Calculated properties

BEEF-vdW on rescaled rev-vdW-DF2 geometries predicts that Pt in place of one Al atom 2.4 Å below the Al(111) surface (remark: the same calculation in rev-vdW-DF2 missed its lab check on pure metals; reference state: run without spin, though it may be magnetic) has a segregation energy relative to the equivalent site 4.7 Å below the surface (negative if this site is favored) of 0.03 eV.